{"compound": "conversion of H2O2 and Si(OH)(GeH3)2(SiH3) to H2O and Si(OH)(GeH3)(SiH3)(OGeH3) in an aqueous medium", "system": "undissociated species, c = 1 mol/L, pure H2O as implicit solvent only", "method": "ωB97M-V/C-PCM//B3LYP-D4", "remark": "checked against only a few measurements", "ΔG_rxn at 25 °C [kJ/mol]": -442.2}
{"compound": "H2O2 + In(OH)2(OInCl2(H2O))(H2O) → InCl2(OOH)(H2O) + In(OH)3(H2O) in aqueous solution", "system": "undissociated species, c = 1 mol/L, pure H2O as implicit solvent only", "method": "PBE0-D3(BJ)/SMD//B3LYP-D4", "remark": "checked against only a few measurements", "ΔG_rxn at 25 °C [kJ/mol]": 54.3}
{"compound": "the aqueous reaction S(O)2(OH)(OOH) + GeH2(OH)(GeH3) → H2SO4 + GeH2(OH)(OGeH3)", "system": "undissociated molecules at 1 mol/L in pure water, no explicit solvent", "method": "LC-ωPBE-D3(BJ)/SMD//B3LYP-D4", "remark": "checked against only a few measurements", "ΔG_rxn at 25 °C [kJ/mol]": -394.7}
{"compound": "conversion of Si(OH)(NH2)2(OSiH3) and H2O2 to Si(OH)(NH2)2(OOH) and SiH3(OH) in an aqueous medium", "system": "undissociated species, c = 1 mol/L, pure H2O as implicit solvent only", "method": "LC-ωPBE-D3(BJ)/SMD//B3LYP-D4", "remark": "checked against only a few measurements", "ΔG_rxn at 25 °C [kJ/mol]": 28.0}